* monoclinic RbUO₃Cl (No. 11): r2SCAN single-crystal elastic constant C11 50.5 GPa, single-crystal elastic constant C12 21.7 GPa, single-crystal elastic constant C13 11.9 GPa, single-crystal elastic constant C22 109 GPa, single-crystal elastic constant C23 9.9 GPa, single-crystal elastic constant C33 28.5 GPa